crystal & system & method & remark & result \\
\hline
protolytic elimination of HCl from Sn(NH$_{2}$)$_{2}$Cl$_{2}$ + NH$_{3}$ to form Sn(NH$_{2}$)$_{3}$Cl in the gas phase & - & collision-limit rate theory on ωB97M-V//ωB97X-D3(BJ) & this method missed its lab check on rates; no saddle was found, and the real rate may be far lower & log₁₀ of an upper limit to the reaction efficiency per collision at 100 °C in the high-pressure limit -11.6; log₁₀ of an upper limit to the reaction efficiency per collision at 200 °C in the high-pressure limit -9.2; log₁₀ of an upper limit to the reaction efficiency per collision at 300 °C in the high-pressure limit -7.7; log₁₀ of an upper limit to the reaction efficiency per collision at 400 °C in the high-pressure limit -6.5 \\
vapor-phase protolysis Rh(hfac)(CO)$_{2}$ + H$_{2}$O$_{2}$ -> Rh(OOH)(CO)$_{2}$ + Hhfac & Hhfac: hexafluoroacetylacetone (enol), hfac: hexafluoroacetylacetonate & collision-limit rate theory on ωB97M-V//ωB97X-D3(BJ) & this method missed its lab check on rates; no saddle was found, and the real rate may be far lower; a second search found a slower path, over a saddle & log₁₀ of an upper limit to the reaction efficiency per collision at 100 °C in the high-pressure limit -13.0; log₁₀ of an upper limit to the reaction efficiency per collision at 200 °C in the high-pressure limit -9.8; log₁₀ of an upper limit to the reaction efficiency per collision at 300 °C in the high-pressure limit -7.8; log₁₀ of an upper limit to the reaction efficiency per collision at 400 °C in the high-pressure limit -6.4 \\
gas-phase abstraction Rh(EtCp)(chd) + Br → Rh(cyclo[C(CH2CH2)CHCHCHCH])(chd) + HBr & chd: 1,3-cyclohexadiene & collision-limit rate theory on ωB97M-V//ωB97X-D3(BJ) & not checked against measurements; no saddle was found, and the real rate may be far lower & log₁₀ of an upper limit to the reaction efficiency per collision at 100 °C in the high-pressure limit -7.3; log₁₀ of an upper limit to the reaction efficiency per collision at 200 °C in the high-pressure limit -5.3; log₁₀ of an upper limit to the reaction efficiency per collision at 300 °C in the high-pressure limit -4.0; log₁₀ of an upper limit to the reaction efficiency per collision at 400 °C in the high-pressure limit -3.1 \\
gas-phase ligand exchange Cu(P(CH3)3)Cp + AlCl3 → Cu(P(CH3)3)Cl + AlCpCl2 & - & collision-limit rate theory on ωB97M-V//ωB97X-D3(BJ) & not checked against measurements; no saddle was found, and the real rate may be far lower; the pair may be trapped as a complex & log₁₀ of an upper limit to the reaction efficiency per collision at 100 °C in the high-pressure limit -0.2; log₁₀ of an upper limit to the reaction efficiency per collision at 200 °C in the high-pressure limit -0.2; log₁₀ of an upper limit to the reaction efficiency per collision at 300 °C in the high-pressure limit -0.2; log₁₀ of an upper limit to the reaction efficiency per collision at 400 °C in the high-pressure limit -0.2 \\
insertion reaction ScBr$_{3}$ + SiF$_{2}$ → Sc(SiBrF$_{2}$)Br$_{2}$ in the gas phase & - & collision-limit rate theory on ωB97M-V//ωB97X-D3(BJ) & this method missed its lab check on rates; no saddle was found, and the real rate may be far lower; a species has a lower isomer; one step's saddle wasn't found in DFT; may be far slower at low pressure; the bond is only partly broken in the product & log₁₀ of an upper limit to the reaction efficiency per collision at 400 °C in the high-pressure limit -0.1 \\
Br + Hf(CH$_{3}$O)$_{4}$ → HBr + Hf(CH$_{3}$O)$_{3}$(HCHO) (abstraction, gas phase) & - & collision-limit rate theory on ωB97M-V//ωB97X-D3(BJ) & not checked against measurements; no saddle was found, and the real rate may be far lower & log₁₀ of an upper limit to the reaction efficiency per collision at 100 °C in the high-pressure limit -1.6; log₁₀ of an upper limit to the reaction efficiency per collision at 200 °C in the high-pressure limit -0.6; log₁₀ of an upper limit to the reaction efficiency per collision at 300 °C in the high-pressure limit -0.2; log₁₀ of an upper limit to the reaction efficiency per collision at 400 °C in the high-pressure limit -0.1 \\
ligand-exchange pathway from ZrH$_{2}$Cl$_{2}$ + BH$_{3}$ to ZrH$_{3}$Cl + BH$_{2}$Cl in the gas phase & - & collision-limit rate theory on ωB97M-V//ωB97X-D3(BJ) & not checked against measurements; no saddle was found, and the real rate may be far lower; the pair may be trapped as a complex & log₁₀ of an upper limit to the reaction efficiency per collision at 100 °C in the high-pressure limit -16.2; log₁₀ of an upper limit to the reaction efficiency per collision at 200 °C in the high-pressure limit -12.7; log₁₀ of an upper limit to the reaction efficiency per collision at 300 °C in the high-pressure limit -10.4; log₁₀ of an upper limit to the reaction efficiency per collision at 400 °C in the high-pressure limit -8.8 \\
protolytic elimination of HI from Ti(NH$_{2}$)$_{3}$I + NH$_{3}$ to form Ti(NH$_{2}$)$_{4}$ in the gas phase & - & collision-limit rate theory on ωB97M-V//ωB97X-D3(BJ) & this method missed its lab check on rates; no saddle was found, and the real rate may be far lower & log₁₀ of an upper limit to the reaction efficiency per collision at 100 °C in the high-pressure limit -12.3; log₁₀ of an upper limit to the reaction efficiency per collision at 200 °C in the high-pressure limit -9.7; log₁₀ of an upper limit to the reaction efficiency per collision at 300 °C in the high-pressure limit -7.9; log₁₀ of an upper limit to the reaction efficiency per collision at 400 °C in the high-pressure limit -6.7 \\